[r2SCAN-D4/SMD//B3LYP-D4 with no outer waters] aqueous conversion of [Ti(C6H5O7)(OH)3]²⁻ (distorted octahedral, singlet, ligand bound by 1 alcohol O and 2 carboxyl O, protonated at carboxyl O) to [Ti(C6H4O7)(OH)2(H2O)]²⁻ (octahedral, singlet, ligand bound by 1 alcohol O and 2 carboxyl O), balanced by liquid water; ligand, in any protonation state: citrate (remark: not checked against measurements): standard Gibbs energy difference (products − reactants) at 25 °C = 20.0 kJ mol⁻¹
[HSE] 2H-Se₂W, substitutional Ba on the W site (Ba_W): nearest-neighbour Ba–Se distance, charge state 0 = 2.82 angstrom, Ba displacement from the ideal lattice site, charge state 0 = 0.36 angstrom, nearest-neighbour Ba–Se distance, charge state -1 = 2.85 angstrom, Ba displacement from the ideal lattice site, charge state -1 = 0.08 angstrom
[HSE] oxygen vacancy containing a single hydrogen atom, low-density amorphous InGaZnO₄, 4.75 g/cc, mean over 5 sites with 2 In and 1 Ga nearby (remark: a learned potential made the glass; not checked against measurements; the RPA puts such levels lower in energy; some of its traps are shallow in r2SCAN, and may ionise in a larger cell): transition level ε(+/-) measured down from the CBM = -0.21 eV, position of the +1/-1 charge-state transition below the conduction band bottom, once each charge state has taken any downhill hop = -0.31 eV
[ωB97M-V//PBE0-D3(BJ)] gas-phase reaction BMe2(NEt2) → BHMe2 + EtN=CHMe (remark: not checked against measurements): molar enthalpy of reaction, Δ_rH_m, at 298 K = 208.9 kJ mol⁻¹, reaction Gibbs free energy at 298 K and 1 bar = 151 kJ mol⁻¹, reaction Gibbs free energy at 500 K and 1 bar = 111 kJ mol⁻¹, reaction Gibbs free energy at 700 K and 1 bar = 71 kJ mol⁻¹
[ωB97M-V//ωB97X-D3(BJ)] the gas-phase dissociative electron attachment e⁻ + RhMe(CO) → Rh(CO)⁻ + CH3 (remark: not checked against measurements): thermochemical reaction threshold ΔE(0 K) = 1.27 eV
[r2SCAN+rVV10] clean W(110) surface, reaction WOCl4 → WCl4* + O*, surface cell area 1.13 nm² (remark: not checked against measurements): reaction energy from the separated reactants to the adsorbed products = -6.40 eV
[HSE06 on r2SCAN+rVV10 geometries] 5L-WS₂ in the AbA/BaB/AcA/BaB/AbA stacking configuration, stacking listed bottom to top, anions in uppercase (remark: not checked against measurements): atom-averaged electrostatic potential of layer 2 minus that of layer 1 (counting from the bottom) = 6.4 mV, atom-averaged electrostatic potential of layer 3 minus that of layer 2 (counting from the bottom) = -48.5 mV, atom-averaged electrostatic potential of layer 4 minus that of layer 3 (counting from the bottom) = 48.5 mV, atom-averaged electrostatic potential of layer 5 minus that of layer 4 (counting from the bottom) = -6.4 mV
[optB88-vdW//rev-vdW-DF2] the reaction CH3CH(CH3)NC(CH3)N* → CH3C(CH3)NC(CH3)N* + H* on Al/Ni-terminated NiAl(110) (remark: not checked against measurements): ΔE_rxn (species adsorbed separately) = 0.76 eV